{"compound": "a-SiO2 (4.1 OH/nm²)", "system": "loss peak (mostly the O-H stretch of hydrogen-bonded OH bonded to Hf and Si) in the infrared difference spectrum (after less before, reacting groups only, field normal to the surface, 20 cm-1 line width) of the step O-H* + O-HfBr3* → (O)2HfBr2* + HBr (earlier: HfBr4 binds at O-H and loses Br as HBr), 1.5 nm² cell", "method": "r²SCAN+rVV10", "remark": "such values missed their lab check in r2SCAN+rVV10; one small patch, and a learned potential made the glass; the product may have lower forms", "harmonic vibrational frequency [cm-1]": 3463}